According to r2SCAN+rVV10, the etch step (*Si)2(*SiH)SiH + HBr(g) → (*Si)2(*SiH)SiBr + H2(g) (HBr replacing H) on Si(100)-(2×1), with one H on each dimer atom (1.18 nm² cell) has a Si-Br distance at the transition state (a bond that the reaction forms) of 2.92 Å, a H-H distance at the transition state (a bond that the reaction forms) of 0.86 Å, a Br-H distance at the transition state (a bond that the reaction breaks) of 1.97 Å, a Si-H distance at the transition state (a bond that the reaction breaks) of 1.77 Å and a lower bound on the transition state's imaginary frequency of 608 cm-1.